| Formula | System | Theory | Remark | (+4/+3) charge transition level above the a-In2O3 VBM [eV] |
|---|---|---|---|---|
| N_O with added F near the a-HfO2/a-In2O3 interface | 5.5 angstroms inside the In2O3 (amorphous) from interface 1 | TASK | one site in one model; one charge is only metastable; the glass itself may hold the carrier; includes a wider rearrangement of the stack; an unsure charge correction; the same calculation in HSE06 missed its lab check | 2.48 |